DFT results

According to DFT-LDA, P-doped rutile TiO2 (4 P on Ti sites and 1 Ti vacancy per 12 formula units) (minimum-energy configuration among those examined, no residual stress, sp. gr. C2, rutile parent-cell axes (a ≤ b)) (remark: not checked against measurements; the rutile cell is partly reconstructed; undoped rutile TiO2 comes out much too soft; includes local shifts around the defects) has a mean Ti polar displacement along the a axis of 0.287 Å, a mean Ti polar displacement along the b axis of 0.029 Å, a polar displacement parallel to c averaged over titanium sites of 0.237 Å and a polarization P from ionic displacements and formal charges of 40.2 μC cm⁻².

At the DFT (PBEsol) level, rutile TiO2 with 1 Ga for Ti and 1 P for Ti in 16 formula units (lowest arrangement found, stress-free, space group P1, the ideal rutile cell's axes a ≤ b) (remark: not checked against measurements; the rutile cell can't hold a distortion that may lower it; undoped rutile TiO2 comes out much too soft; includes local shifts around the defects) shows a mean Ti polar displacement along the a axis of 0.021 Å, a mean Ti polar displacement along the b axis of 0.004 Å and a polar displacement parallel to c averaged over titanium sites of 0.016 Å.

According to r2SCAN+rVV10, perovskite BaTiO3 with 2 Nd for Ba and 2 Al for Ti in 8 formula units (one quasi-random cell, stress-free, space group Cm, pseudocubic axes a ≤ b ≤ c) (remark: not checked against measurements; includes local shifts around the defects) has a mean Ti polar displacement along the a axis of 0.023 Å, a mean Ti polar displacement along the b axis of 0.047 Å and a polar displacement parallel to c averaged over titanium sites of 0.047 Å.

At the r2SCAN+rVV10 level, CaTiO3 perovskite with 1 Zn on Ti sites and 1 oxygen vacancy per 8 f.u. (lowest-energy config. found, stress = 0, SG P1, pseudocubic a ≤ b ≤ c) (remark: not checked against measurements; includes local shifts around the defects) shows a mean Ti polar displacement along the a axis of 0.006 Å, a mean Ti polar displacement along the b axis of 0.049 Å and a polar displacement parallel to c averaged over titanium sites of 0.012 Å.

According to DFT-LDA, Bi/Sc co-doped BaTiO3 perovskite (1 Bi replacing Ba and 1 Sc replacing Ti per 8 f.u.) (one stress-free SQS supercell, R3m symmetry, a_pc ≤ b_pc ≤ c_pc) (remark: not checked against measurements; includes local shifts around the defects) has a mean Ti polar displacement along the a axis of 0.095 Å, a mean Ti polar displacement along the b axis of 0.095 Å and a polar displacement parallel to c averaged over titanium sites of 0.095 Å.

At the r2SCAN+rVV10 level, Nd/Al co-doped BaTiO3 perovskite (3 Nd replacing Ba and 3 Al replacing Ti per 8 f.u.) (single quasirandom supercell with P1 symmetry at zero stress, pseudocubic axes a, b, c from shortest to longest) (remark: not checked against measurements; includes local shifts around the defects) shows a mean Ti polar displacement along the a axis of 0.026 Å, a mean Ti polar displacement along the b axis of 0.006 Å and a polar displacement parallel to c averaged over titanium sites of 0.036 Å.

According to DFT (PBEsol), an anatase TiO2 supercell of 16 formula units with 1 Ga and 1 Sb substituting for Ti (most favorable arrangement found, cell and ions relaxed, space group Pm, axes referred to ideal anatase, a ≤ b) (remark: not checked against measurements; includes local shifts around the defects) has a mean Ti polar displacement along the a axis of 0.000 Å, a mean Ti polar displacement along the b axis of 0.005 Å, a polar displacement parallel to c averaged over titanium sites of 0.008 Å and a polarization P from ionic displacements and formal charges of 0.9 μC cm⁻².

At the DFT (PBEsol) level, TiO2 (anatase, 24 f.u.) with 2 of the Ti sites occupied by Y and 1 of the O sites vacant (most favorable arrangement found, cell and ions relaxed, space group Pm, axes referred to ideal anatase, a ≤ b) (remark: not checked against measurements; includes local shifts around the defects) shows a mean Ti polar displacement along the a axis of 0.000 Å, a mean Ti polar displacement along the b axis of 0.012 Å and a polar displacement parallel to c averaged over titanium sites of 0.002 Å.

According to DFT (PBEsol), a (001) superlattice of perovskite CaTiO3 and CaZrO3 (1 and 1 cation planes in turn, stress-free, space group P21, pseudocubic axes a ≤ b) (remark: not checked against measurements) has a mean Ti polar displacement along the a axis of 0.101 Å, a mean Ti polar displacement along the b axis of 0.000 Å and a polar displacement parallel to c averaged over titanium sites of 0.000 Å.

According to r2SCAN+rVV10, rutile-phase TiO2 containing 1 Nd and 1 Ta in place of Ti atoms per 16 formula units (lowest-energy arrangement identified, zero stress, space group Cm (No. 8), axes of the ideal rutile cell with a ≤ b) (remark: not checked against measurements; the rutile cell is partly reconstructed; the rutile cell can't hold a distortion that may lower it; undoped rutile TiO2 comes out much too soft; includes local shifts around the defects) has a mean Ti polar displacement along the a axis of 0.010 Å, a mean Ti polar displacement along the b axis of 0.010 Å and a polar displacement parallel to c averaged over titanium sites of 0.057 Å.